Simulation summary

* OH/H-terminated Ge(100)-(2×1) (one of each per dimer, all OH on the same side of the dimer row), Cl atom (in Cl3Zr; bonded to Zr; one of 3 alike) of reacted ZrCl4 (split into Cl3HOZr (with OH from the slab, on O) and Cl (on Ge)), adsorbed at a surface density of 0.78 × 10¹⁴ per cm²: PBEsol ΔSCF on r2SCAN+rVV10 geometries (remark: not checked against measurements; other products may be lower) Cl 2p3/2 XPS chemical shift referenced to the Cl atom bonded to Zr in the free ZrCl4 molecule -2.45 eV
* (2×1)-reconstructed Si(100) surface with each dimer atom capped by one H, Cl atom (bonded to Ta; Cl-Ta 2.32 Å; one of 4 alike) of intact adsorbed TaCl5, adsorbed at a surface density of 0.85 × 10¹⁴ per cm²: r2SCAN ΔSCF on r2SCAN+rVV10 geometries (remark: not checked against measurements) core-level Cl 2p3/2 binding-energy shift relative to Cl bonded to Ta in gaseous TaCl5, a mean over 5 such atoms -2.13 eV, ΔE_IS(Cl 2p3/2) relative to Cl bonded to Ta in gaseous TaCl5, averaged over 5 such Cl atoms -0.74 eV, ΔE_FS(Cl 2p3/2) relative to the mean over 5 Cl atoms bonded to Ta in gaseous TaCl5 -1.39 eV
* a-Al2O3 functionalized with OH at 7.2 groups/nm², Cl atom (bonded to Mo; accepting 2 H bonds from O; one of 4 alike) of intact adsorbed MoCl5, adsorbed at a surface density of 0.90 × 10¹⁴ per cm²: r2SCAN ΔSCF on r2SCAN+rVV10 geometries (remark: not checked against measurements; one small patch, and a learned potential made the glass; the surface is metastable, as it has a lower form) Cl 2p3/2 XPS chemical shift referenced to the Cl atom bonded to H in the free HCl molecule -3.62 eV, initial-state term of ΔE_B(Cl 2p3/2) relative to Cl attached to H in HCl gas -0.79 eV, electronic relaxation part of the chlorine 2p3/2 XPS shift, referenced to Cl attached to H in HCl vapour -2.83 eV
* a-Ta2O5 functionalized with OH at 4.7 groups/nm², Cl atom (in AlCl; bonded to Al) of the adsorbed product of the step O-H* + O-AlMeCl* → (O)2AlCl* + CH4 (earlier: AlMe2Cl monomer binds at O-H and loses Me as CH4), adsorbed at a surface density of 0.79 × 10¹⁴ per cm²: HSE06 ΔSCF on r2SCAN+rVV10 geometries (remark: not checked against measurements; one small patch, and a learned potential made the glass; the surface is metastable, as it has a lower form; the product may have lower forms) gas-phase-referenced Cl 2p3/2 CLS (Me2AlCl, Cl bonded to Al) -1.09 eV